Computed values

Compound  Symmetry  Case  Functional  Remark  Result
W2C  P-31m  interstitial Mo  RPBE on r²SCAN geometries  not checked against measurements  solution energy (against bulk Mo) 5.78 eV
cubic ZrN  Fm-3m, cubic  zinc dopant on a zirconium site, rich limits from the elemental reference phases or the onset of spontaneous vacancy formation, neglecting secondary compound phases  PBEsol on r²SCAN geometries  not checked against measurements  solution energy (Zr-rich, Zn from bulk Zn) 3.60 eV; solution energy (N-rich, Zn from bulk Zn) 0.63 eV